Computed values

| Crystal | System | Theory | Remark | Result |
|---|---|---|---|---|
| amorphous In-Ga-Zn-O (In:Ga:Zn = 1:1:4) | O atom (bonded to 1 Ga and 3 Zn; 2.96 Å from the defect) at an O vacancy with one H 4.2 Å away (charge -1; as H on metal; the missing O was bonded to 1 In and 3 Zn; the metals nearest to the vacant site are Ga at 1.5 Å, In at 1.8 Å, Zn at 2.5 Å, Zn at 2.6 Å and Zn at 3.3 Å) | r²SCAN | such values missed their lab check; a learned potential made the glass; metals trap two of the electrons, and in HSE06 such forms are almost never as stable as charge +1; the sign means little, as η is near 1 | quadrupole coupling C_Q of ¹⁷O -3.02 MHz; field-gradient asymmetry η 0.99 |
| amorphous InGaO_x (In/Ga = 3/1) | O atom (bonded to 3 In and 1 Ga; 2.70 Å from the defect) at an O vacancy with one H 2.3 Å away (charge -1; as H on metal; the missing O was bonded to 4 In; the metals nearest to the vacant site are Ga at 1.6 Å, In at 2.2 Å, In at 2.3 Å, In at 2.6 Å and In at 3.7 Å) | HSE06 on r²SCAN geometries | such values missed their lab check; a learned potential made the glass; it may ionize in a larger cell; metals trap two of the electrons, and in HSE06 such forms are almost never as stable as charge +1 | quadrupole coupling C_Q of ¹⁷O 3.69 MHz |
| amorphous GaZnO_x (Ga/Zn = 5/1) | O atom (bonded to 3 Ga; 3.23 Å from the defect) at an O vacancy with one H 2.2 Å away (charge -1; as H on metal; the missing O was bonded to 2 Ga and 1 Zn; the metals nearest to the vacant site are Ga at 1.6 Å, Ga at 1.7 Å, Zn at 2.4 Å, Ga at 3.0 Å and Ga at 3.1 Å) | LAK on r²SCAN geometries | such values missed their lab check; a learned potential made the glass; metals trap two of the electrons | quadrupole coupling C_Q of ¹⁷O 5.12 MHz |
| amorphous In-Ga-Zn-O (In:Ga:Zn = 1:3:6) | O atom (bonded to 3 Ga; to 2 Ga and 1 Zn without the defect; 1.95 Å from the defect) at an O vacancy (charge +2; the missing O was bonded to 2 Ga and 1 Zn; nearest metals Ga at 1.6 Å, Ga at 2.0 Å, Zn at 2.4 Å, Ga at 3.3 Å and Zn at 3.3 Å) | r²SCAN | such values missed their lab check; a learned potential made the glass; includes a lasting rearrangement of the glass | quadrupole coupling C_Q of ¹⁷O 6.96 MHz; field-gradient asymmetry η 0.51 |
| amorphous In-Zn oxide (In:Zn = 1:3) | O atom (bonded to 4 Zn at 1.92 to 2.19 Å), defect-free, quenched sample 6 | HSE06 on r²SCAN geometries | such values missed their lab check; a learned potential made the glass | quadrupole coupling C_Q of ¹⁷O 3.76 MHz |
| amorphous InZnO_x (In/Zn = 1/2) | O atom (bonded to 2 In and 2 Zn; 2.87 Å from the defect) at an O vacancy (charge 0; the missing O was bonded to 1 In and 3 Zn; nearest metals Zn at 1.7 Å, In at 2.4 Å, Zn at 2.4 Å, Zn at 2.7 Å and Zn at 3.0 Å) | LAK on r²SCAN geometries | such values missed their lab check; a learned potential made the glass | quadrupole coupling C_Q of ¹⁷O -1.69 MHz |
| amorphous In-Ga-Zn-O (In:Ga:Zn = 2:1:3) | O atom (bonded to 1 In, 1 Ga and 2 Zn; 2.64 Å from the defect) at an O vacancy holding one H (charge -1; as H on metal; the missing O was bonded to 2 In and 1 Ga; nearest metals In at 1.9 Å, Ga at 1.9 Å, In at 2.4 Å, Zn at 2.6 Å and Zn at 3.3 Å) | HSE06 on r²SCAN geometries | such values missed their lab check; a learned potential made the glass; it may ionize in a larger cell; metals trap two of the electrons, and in HSE06 such forms are almost never as stable as charge +1; the sign means little, as η is near 1 | quadrupole coupling C_Q of ¹⁷O -3.89 MHz |
| amorphous InGaO_x (In/Ga = 2/1) | O atom (bonded to 1 In and 2 Ga; 2.41 Å from the defect) at an O vacancy holding one H (charge -1; as H on metal; the missing O was bonded to 1 In and 2 Ga; nearest metals In at 1.5 Å, Ga at 2.1 Å, Ga at 2.1 Å, In at 3.2 Å and Ga at 3.4 Å) | r²SCAN | such values missed their lab check; a learned potential made the glass; the structure isn't a minimum in HSE06; it may ionize in a larger cell; metals trap two of the electrons, and in HSE06 such forms are almost never as stable as charge +1 | quadrupole coupling C_Q of ¹⁷O 5.72 MHz; field-gradient asymmetry η 0.63 |